ZrTi2Nb6 (Fmmm) by AM05 (remark: doubtful: it includes the strain energy of another functional's geometry) → energy of mixing from TiNb2 and ZrNb2 in the I4/mmm structure 13.53 meV/atom